WMoSe4 (space group Pmma, no. 51) by PBE+D3(BJ) => longest distance from W to its first shell of neighbours 2.532 Å
LiSbSeTe (space group P3m1, no. 156) by SevenNet-l3i5 (machine-learned potential) => formation energy -0.53 eV per atom
CdZn5S4Se2 (space group P3m1, no. 156), ε_[1-100] = +1.6%, uniaxial by HSE06@PBE => calculated band gap 2.21 eV
PbAu2Se4 (space group I4_1/a, no. 88) by MACE-MPA-0 (machine-learned potential) => lowest optical phonon at the zone centre (negative if imaginary) 36.75 cm⁻¹